DFT results

[PBEsol+SOC] FeMn (Pm-3m, No. 221) (remark: doubtful: the result may owe much to the strain of another method's geometry): maximum local spin moment = 1.798 Bohr magnetons
[HSE06] Ca2ZnSO6 (R-3, No. 148): lowest Γ-point phonon frequency excluding acoustic modes (imaginary reported as negative) = 91.76 cm^-1
[PET-MAD-S 1.6 (machine-learned potential)] Ba4Mg3Zn (P4/mmm, No. 123), ε_biax = +2.4% in the (001) plane: V/N = 40.6 Å³/atom
[PBEsol] B1 ScSb: mass density = 5.666 g/cm^3, mean nearest-neighbour distance = 2.902 Å, lattice parameter a = 5.803 Å, average nearest-neighbor distance at the 6-coordinate Sc site = 2.902 Å [measured: a = 5.86 Å (rock-salt)]
[DD-PBE0] Na2MnSnS4 (I-4, No. 82): calculated energy gap = 2.77 eV [measured: NaSn0.5Mn0.5S2 (alloy, trigonal, R-3m): band gap = 0.7 eV]
[PBEsol+D3(BJ)] Bi2SbGaS6 (R3m, No. 160), at 6 gigapascals (remark: doubtful: the gap is so narrow that the bands may be crossed or inverted): calculated lowest direct bandgap = 0.374 eV
[r²SCAN] InAl3As2Sb2 (P3m1, No. 156): calculated energy gap = 0.17 eV
[r²SCAN] VMn2GaO6 (R3): near-Fermi-level density of states (DOS, window half-width ≈ 0.2 eV) = 0.244 states/eV per atom, DOS spin polarization near E_F = 100 %, maximum local spin moment = 4.140 Bohr magnetons
[MS0] TiSnO4 (I-4m2, No. 119): V/N = 12.7 Å³/atom
[r²SCAN] VPd3 (Pm-3m), +1.5% uniaxial strain along [001]: mass density = 10.51 g/cm^3, mean nearest-neighbour distance = 2.726 Å, d_min(Pd–first shell) = 2.726 Å, distance from Pd to its farthest first-shell neighbor = 2.754 Å, average Poisson strain = -0.557 %
[PBEsol] BaSiO3 (P212121, No. 19), ε_biax = -3.6% in the (100) plane, all other strains zero: calculated lowest direct bandgap = 5.172 eV
[r2SCAN+D3(BJ)] Hf2Te3SeCl4 (Cm, No. 8): V/N = 27.6 Å³/atom
[r²SCAN] MgZrSe2 (P63/mmc, No. 194): elastic stiffness coefficient c33 = 173.2 GPa, elastic stiffness coefficient c44 = 64.18 GPa, Poisson's ratio (Hill) = 0.247, polycrystalline longitudinal elastic wave velocity v_l = 5.421 km/s, aggregate shear-wave velocity V_S = 3.144 km/s, Debye temperature from elastic constants = 381.2 K
[PBEsol] CsPH (C2/m): direction-averaged hole mass m_h (harmonic mean) = 0.504 m0, arithmetic mean of the Voigt and Reuss shear moduli = 6.47 GPa, Young's modulus (Voigt–Reuss–Hill average) = 16.53 GPa, Poisson's ratio (Hill) = 0.277, polycrystalline longitudinal elastic wave velocity v_l = 2.428 km/s
[MACE-MPA-0 (machine-learned potential)] AgZnInTe3 (Cm, No. 8): K_0 = 38 GPa
[WC] ScTiN (P-6m2), at 10 GPa (remark: doubtful: the average over energy may be far from the value at the Fermi level itself, and can even change the other way): near-Fermi-level density of states (DOS, window half-width ≈ 0.2 eV) = 0.442 states/eV per atom